Computed values

orthorhombic SiB3 [Imma], chlorine interstitial; the study of a defect (r²SCAN, against HSE06's band edges); defect's formation energy in mid-gap, under the growth that favours it 3.56 eV; interstitial's formation energy in mid-gap, from its element 1.80 eV
monoclinic La2Pd2Ge (101) surface [C2/c]; DFT (r2SCAN); surface energy 1.0 J/m²